First-principles data

The (100) surface of alpha-cristobalite GeO2 (space group P41212) (10.0 Å film) was studied in r²SCAN, where its ionization energy equals 8.64 eV.
Zn5S4Te(100) surface (space group I-4) (4.3-Å-thick slab) was studied in GGA-PBEsol, where its ionization energy equals 5.73 eV.
Within GGA-PBEsol, InSbTe2(11-20) surface (space group R3m) (6.4-Å-thick slab) is found to have an ionization energy of 4.28 eV.
Within HISS, Zn2CdMgTe4(11-20) surface (space group P3m1) (11.0-Å-thick slab) is found to have an ionization energy of 6.21 eV.
Within mBEEF, In2Sr2O5(100) surface (space group C2/m) (14.4-Å-thick slab) is found to have an ionization energy of 4.25 eV.
Within r²SCAN, the (010) surface of CaSn2Te3 (space group Immm) (9.4 Å film) is found to have an ionization energy of 4.24 eV.
Within EV93, Cd3S2Te(100) surface (space group Imm2) (8.5-Å-thick slab) is found to have an ionization energy of 5.43 eV.
A sheet of C3NH5Br was studied in HSEsol, where its ionization energy equals 7.54 eV.
A nanosheet of RhSbS3 (space group P2_1/m) (3-layer slab) was studied in r²SCAN+D3(BJ)+SOC, where its ionization energy equals 5.02 eV.
MgHN(110) surface (space group Ama2) (7.0-Å-thick slab) was studied in HSE, where its ionization energy equals 5.27 eV.
Within r²SCAN+rVV10, a nanosheet of ScSiTe3 (space group P-31m) (2-layer slab) is found to have an ionization energy of 5.61 eV.
Within r²SCAN+rVV10, Al5AsSb4(100) surface (space group Imm2) (8.6-Å-thick slab) is found to have an ionization energy of 5.24 eV.
A nanosheet of Pt2SnO6 (space group C2/m) (2-layer slab) was studied in HSE06+D3, where its ionization energy equals 8.30 eV.
Within WC, SnPb2Se3(100) surface (space group Cmmm) (9.1-Å-thick slab) is found to have an ionization energy of 4.18 eV.
KCsC2(010) surface (space group Pnma) (11.7-Å-thick slab) was studied in HSE, where its ionization energy equals 4.08 eV.
Al4InN5(100) surface (space group I-4) (10.6-Å-thick slab) was studied in r²SCAN, where its ionization energy equals 5.99 eV.
PdBaO3(010) surface (space group C2/m) (5.6-Å-thick slab) was studied in r²SCAN+D3(BJ), where its ionization energy equals 4.81 eV.
Within mBEEF, a (10-10) film of Na3Ba3AsSb2 (about 7 Å thick (on the ordered crystal's own axes), with Sr for the outermost Ba) is found to have an ionization energy of 3.43 eV.
AlZnAsSe(11-20) surface (space group R3m) (4.0-Å-thick slab) was studied in r²SCAN, where its ionization energy equals 6.04 eV.
Within GGA-PBEsol, LiRbO(110) surface (space group Pnma) (9.2-Å-thick slab) is found to have an ionization energy of 2.25 eV.
A nanosheet of Hf5SSe8Te (space group Cm) (1-layer) was studied in r²SCAN+D3(BJ), where its ionization energy equals 5.75 eV.
Within HSE, AlIn3As4(11-20) surface (space group P3m1) (10.5-Å-thick slab) is found to have an ionization energy of 5.47 eV.
CdTlBr3(010) surface (space group Pnma) (6.1-Å-thick slab) was studied in GGA-PBEsol, where its ionization energy equals 6.72 eV.
SnCa3Se4(110) surface (space group P4/mmm) (14.7-Å-thick slab) was studied in DFT-LDA, where its ionization energy equals 4.17 eV.